Computed values

compound; space group; functional; result
CuAuTi2; P4mm; PET-OMAD-S (machine-learned potential); "C44 96.12 GPa; ν (Hill average) 0.296; polycrystalline longitudinal sound velocity 4.847 km s⁻¹; polycrystalline transverse sound velocity 2.609 km s⁻¹; Debye temperature ΘD from the average sound velocity 350.8 K"
ZnNiMn2; P4/mmm; SevenNet-0 (machine-learned potential); "C44 51.84 GPa; ν (Hill average) 0.325"
Co6MoW; P-6m2; SevenNet-l3i5 (machine-learned potential); "C44 67.59 GPa; ν (Hill average) 0.349"
PdS (palladium sulfide); P4_2/mmc; r2SCAN; "C44 12.80 GPa; ν (Hill average) 0.409; polycrystalline longitudinal sound velocity 4.789 km s⁻¹; polycrystalline transverse sound velocity 1.875 km s⁻¹; Debye temperature ΘD from the average sound velocity 237.8 K"